H10MnN4O8S2 in P-1, No. 2 / r²SCAN+U+rVV10 / second-order elastic constant C24 -4.7 GPa / second-order elastic constant C25 3.0 GPa / second-order elastic constant C26 6.0 GPa / second-order elastic constant C34 -5.6 GPa / second-order elastic constant C35 -0.1 GPa / second-order elastic constant C36 -4.3 GPa
As4AuCu3Sr2 in P-4m2, No. 115 / r2SCAN / mean interband ε″ (800–2500 nm) 20
Hf4Ir3Cu in I4/mmm / r2SCAN / imaginary dielectric function ε2 (interband only) at 0.5 eV 56 / imaginary dielectric function ε2 (interband only) at 0.75 eV 44 / imaginary dielectric function ε2 (interband only) at 1 eV 41 / imaginary dielectric function ε2 (interband only) at 1.25 eV 38 / imaginary dielectric function ε2 (interband only) at 1.5 eV 26 / imaginary dielectric function ε2 (interband only) at 2 eV 15
Ga4Mg3 in Immm, No. 71 / r2SCAN / small-sphere absorption in water over the 400–700 nm range 5.1 μm²/μm³ / small-sphere absorption in water over the 700–1350 nm range 1.7 μm²/μm³
CeRb2Se4Sn in P2/m, No. 10 / r²SCAN+rVV10 / average Bader charge of Rb 0.79 e / average Bader charge of Ce 1.84 e / average Bader charge of Sn 0.99 e / average Bader charge of Se -1.10 e
Rh2SiTa in I4/mmm, No. 139 / r2SCAN / electric field gradient Vzz at Si 3.32 ×10²¹ V/m² / (Vxx − Vyy)/Vzz at the Si site 0.00
CsLiPuBr5 in C2/c / r²SCAN+U / opposite-spin valence band edge below the VBM 1.05 eV / CBM offset between the two spin channels 1.70 eV
InO4V in C2/m, No. 12 / r2SCAN / electric field gradient Vzz at In -12.5 ×10²¹ V/m² / (Vxx − Vyy)/Vzz at the In site 0.35 / magnitude of the In quadrupole coupling constant 233 MHz / highest ν_NQR(In) 38.4 MHz / electric field gradient Vzz at V 3.41 ×10²¹ V/m² / (Vxx − Vyy)/Vzz at the V site 0.66
HgO8RbRu2 in C2/m, No. 12 / r²SCAN shifted to the HSE06 gap / refractive index in the long-wavelength limit 3.62 / ε_inf 13.1 / index of refraction at 589 nm 1.62 / zero-frequency electronic birefringence Δn(0) 1.246 / birefringence value (Δn) at λ = 589 nm 0.532 / optical absorption edge at 1 μm⁻¹ (direct transitions only) 0.55 eV
Heusler Pd2TiAl in Fm-3m / r2SCAN / cell volume per atom 15 A^3/atom
LaNpCl6 in P-6 / r²SCAN+U / average Bader charge of La 2.14 e / average Bader charge of Np 2.14 e / average Bader charge of Cl -0.71 e
BiRuY4 in C2/c, No. 15 / r2SCAN / magnetic polarization J 0.022 T / spin polarisation at the Fermi level 2 %